Ta(CH3)2(NH2)Cl2* dissociation to Ta(CH3)2(NH)Cl2* + H* over ε-TaN(10-11) with N termination
functional: harmonic transition-state theory on optB88-vdW//rev-vdW-DF2
remark: the same calculation in rev-vdW-DF2 missed its lab check on barriers; a reactant or product has no intact minimum
log10 of the forward rate constant in s⁻¹ at 200 °C: 3.5
log10 of the forward rate constant in s⁻¹ at 300 °C: 5.4
log10 of the forward rate constant in s⁻¹ at 400 °C: 6.8

SiCl3OCH(CH3)2(a) → SiCl2OCH(CH3)2(a) + Cl(a) step on the C49-TiSi2(021) slab terminated by Si (bulk cell with a < c < b)
functional: harmonic transition-state theory on optB88-vdW//rev-vdW-DF2
remark: the same calculation in rev-vdW-DF2 missed its lab check on barriers; the saddle is mainly another motion than the bond's breaking
log10 of the forward rate constant in s⁻¹ at 200 °C: 5.1
log10 of the forward rate constant in s⁻¹ at 300 °C: 6.3
log10 of the forward rate constant in s⁻¹ at 400 °C: 7.2
lg(k_rev/s⁻¹) at 300 °C, site-normalised, unit coverages: -2.1
log10 of the probability of reaction per surface impingement from the gas at 300 °C: -5.0

the reaction Ta((CH3)3CN)(N(CH3)2)* → Ta(N(CH3)2)* + (CH3)3CN* on Al-terminated Al3Ta(110)
functional: harmonic transition-state theory on rev-vdW-DF2
remark: this method missed its lab check on barriers
log10 of the forward rate constant in s⁻¹ at 200 °C: -5.2
log10 of the forward rate constant in s⁻¹ at 300 °C: -2.0
log10 of the forward rate constant in s⁻¹ at 400 °C: 0.2
lg(k_rev/s⁻¹) at 300 °C, site-normalised, unit coverages: 6.4

SiF2I2* → SiF2I* + I* step on the Si-terminated PtSi(011) slab (axes b < a < c)
functional: harmonic transition-state theory on rev-vdW-DF2
remark: this method missed its lab check on barriers; the barrier may be too low, as DFT didn't follow the whole path
log10 of the forward rate constant in s⁻¹ at 200 °C: 11.1
log10 of the forward rate constant in s⁻¹ at 300 °C: 11.5
log10 of the forward rate constant in s⁻¹ at 400 °C: 11.8
lg(k_rev/s⁻¹) at 300 °C, site-normalised, unit coverages: -1.8
log10 of the probability of reaction per surface impingement from the gas at 300 °C: -1.8